Within RPBE, an interstitial N atom at the Ru(0001)/CoSi₂(111) coincidence interface with Si termination on the CoSi₂ side (one solute atom per 0.86 nm², matched at 7:13 surface cells, rotated by 5.2°, Ru strained by 2% and 2%) (remark: the same calculation in r2SCAN missed its lab check; an idealized interface, with no sites tried inside the Ru; the conductor would break within itself first) is found to have a solute-induced change in the work of separation per solute atom in the Rice-Wang model, solute on the CoSi₂ side after fracture (negative = embrittling) of -0.75 eV.